{"compound": "In4Se5S", "space_group": "#119", "system": "Cu interstitial (Cu_i)", "method": "r²SCAN", "ΔV_rel(Cu_i) [Å³]": 1.4, "net spin moment change of the simulation cell after inserting one copper atom [Bohr magnetons]": 0.00}